Q: What does r2SCAN meta-GGA give for a neutral vacant silver site (Va_Ag) in SnAg2PdMg4 (No. 166) (32-atom supercell, referenced to the pure elements)?
A: The formation energy is 0.32 eV.

Q: What does AM05 give for Mo4ZrHf3Si4 (No. 6) (remark: doubtful: it includes the strain energy of another functional's geometry)?
A: The energy of mixing from HfMoSi and ZrMoSi in the Pnma structure is 0.452 meV/atom.

Q: What does PBEsol+DMFT give for MoBa2O4 (No. 139)?
A: The largest lasting moment of a d shell in the paramagnet is 1.017 μB, the largest instantaneous moment of a d shell is 1.913 μB and the mass enhancement of the quasiparticles is 2.210.

Q: What does DFT (PBEsol) give for GaAl4P2As3 (R3m)?
A: The transverse speed of sound in a polycrystal is 3.481 km/s and the elastic Debye temperature is 412.4 K.

Task: estimate the WC result for Mg2Au3Ag3Hg (Cm) (remark: doubtful: it includes the strain energy of another functional's geometry).
Answer: formation energy -0.35 eV per atom

Q: What does PBEsol+DMFT give for V2TaHfS8 (No. 10)?
A: The largest lasting moment of a d shell in the paramagnet is 1.136 μB, the largest instantaneous moment of a d shell is 2.020 μB and the mass enhancement of the quasiparticles is 2.058.

Task: estimate the DFT (PBEsol) result for Au3CuAg10 (No. 6).
Answer: density 12.57 g/cm³, mean distance to the nearest neighbour 2.811 Å, lattice constant c 16.39 Å, β of the conventional cell 95.84 °, mean distance from Cu to its 12 nearest neighbours 2.813 Å and mean distance from Au to its 12 nearest neighbours 2.842 Å

Q: What does r2SCAN meta-GGA give for a (101)-oriented film of GaZr4Si (thickness ≈ 8 Å, indices referred to the ordered cell)?
A: The calculated band gap is 0.00 eV.

Q: What does SOGGA give for the (100) surface of HfTi4MoN6 (C2/m) (9.1 Å film)?
A: The work function is 3.43 eV.

Q: What does HSE06 hybrid DFT give for the (010) surface of La4N2O3 (C2/m) (5.5 Å film)?
A: The electron affinity is 1.68 eV.

Task: estimate the vdW-DF-cx result for ordered Sc0.125In0.875N (No. 12).
Answer: calculated widest gap near the Fermi level 0.302 eV and calculated gap between filled and empty levels 0.302 eV

Q: What does GAM give for the La4N2SSe2(010) surface (No. 12) (4.0 Å thin film) (remark: doubtful: it includes the strain energy of another functional's geometry)?
A: The surface energy is 0.50 J/m².

Q: What does SevenNet-0+D3(BJ) (machine-learned potential) give for Ca4H2F2Br3Cl (No. 42) (remark: doubtful: it relaxed to a cell whose proportions differ from the given one's by over 8%)?
A: The bulk modulus is 34 GPa.

Task: estimate the r2SCAN meta-GGA result for indium at the tin position (In_Sn) in SnVO2 (No. 166) (site fraction 1/7).
Answer: lattice constant a 3.068 Å, lattice constant c 19.84 Å, mean distance from the doped site to its 2 nearest neighbours 2.337 Å and change in volume per atom -0.258 %

Task: estimate the HISS result for Fr3As (P63/mmc) (remark: doubtful: the average over energy may be far from the value at the Fermi level itself, and can even change the other way).
Answer: density of states within about 0.4 eV of the Fermi level 0.616 states/eV per atom

Q: What does rev-vdW-DF2 give for a (100)-oriented film of Au3BaGe (thickness ≈ 12 Å, indices referred to the ordered cell)?
A: The calculated band gap is 0.00 eV.

Task: estimate the PBEsol+DMFT result for gallium at the arsenic position (Ga_As) (8-fold site) in V3As2 (No. 83) (site fraction 1/16).
Answer: largest lasting moment of a d shell in the paramagnet 1.866 μB and largest instantaneous moment of a d shell 2.507 μB

Task: estimate the r²SCAN+rVV10 result for a neutral Ga-on-In antisite (site 1 of 3) in In3Ga2P4Sb (P1) (40-atom cell, from the pure elements).
Answer: formation energy -0.15 eV

Q: What does r²SCAN+rVV10 give for tin at the germanium position (Sn_Ge) in MnLaGe (No. 129) (site fraction 1/8)?
A: The density of states within about 0.4 eV of the Fermi level is 0.589 states/eV per atom, the spin polarisation near the Fermi level is -44.95 %, the net spin moment of the cell is 30.78 μB and the largest spin moment on one atom is 4.053 μB.

Q: What does r2SCAN meta-GGA give for Cd substituting for Cu in Cu2ZnSnSe2Te2 (Fmm2) (1 in 8)?
A: The lattice constant a is 8.461 Å, the lattice constant b is 8.461 Å, the lattice constant c is 11.87 Å, the mean distance from the doped site to its 4 nearest neighbours is 2.726 Å and the change in volume per atom is 2.817 %.

Q: What does r²SCAN+D3(BJ)-ATM give for a neutral H interstitial in Rb2KRhCl6 (P-3m1) (30-atom cell)?
A: The net spin moment of the cell is 1 μB and the largest spin moment on one atom is 0.749 μB.

Q: What does r2SCAN meta-GGA give for CdMg2Te3 (No. 9)?
A: The lattice constant a is 7.955 Å, the lattice constant b is 13.78 Å and the lattice constant c is 7.958 Å.

Task: estimate the PET-OMat-S (machine-learned potential) result for Al4Ga4In4P11N (No. 42).
Answer: shear modulus (Hill average) 42.59 GPa, Young's modulus (Hill average) 107.5 GPa, highest zone-centre vibration of the computed cell 543.2 cm⁻¹, energy of mixing from InGaAlN3 and InGaAlP3 in the Pmm2 structure 36.57 meV/atom, Poisson's ratio (Hill average) 0.262 and Vickers hardness (empirical estimate) 6.431 GPa

Q: What does HISS give for the CuAg2Au5(100) surface (No. 139) (6.0 Å thin film)?
A: The calculated band gap is 0.00 eV.

Task: estimate the r2SCAN meta-GGA result for a 2D form of In2SSe2.
Answer: calculated widest gap near the Fermi level 2.058 eV and calculated gap between filled and empty levels 2.058 eV

Q: What does DFT-LDA give for Ge substituting for As in BaTiAs2O8 (C2/m) (1 in 8)?
A: The calculated gap between filled and empty levels is 0.167 eV.

Q: What does optB88-vdW give for W3TaS5Se3 (No. 1)?
A: The density of states within about 0.4 eV of the Fermi level is 0.272 states/eV per atom.

Q: What does vdW-DF2 give for the GaAgSc(100) surface (No. 71) (8.9 Å thin film)?
A: The density of states within about 0.2 eV of the Fermi level is 0.823 states/eV per atom.

Q: What does DFT (PBEsol) give for Zn3CdSeS2Te (No. 44)?
A: The volume is 23.4 Å³ per atom.

Q: What does r2SCAN meta-GGA give for the (110) surface of Ru4FeGa5 (P4/mmm) (4.2 Å film) (remark: doubtful)?
A: The surface energy is 1.64 J/m².

Task: estimate the HSE06 hybrid DFT result for the (110) surface of Ge5Te6 (C2/m) (11.6 Å film) (remark: doubtful: the cells may differ in a second way, such as a distortion that only some of them made, so their differences needn't come from the stated change).
Answer: calculated band gap 0.55 eV

Task: estimate the DFT (PBEsol) result for molybdenum at the aluminum position (Mo_Al) in cubic Al3Ti (site fraction 1/24).
Answer: substitution energy -0.09 eV